Computed values

| crystal | case | method | remark | top optical phonon [cm-1] |
|---|---|---|---|---|
| L10 PtZn | -2.4% (001) biaxial strain | GGA-PBE | without LO-TO splitting | 197 |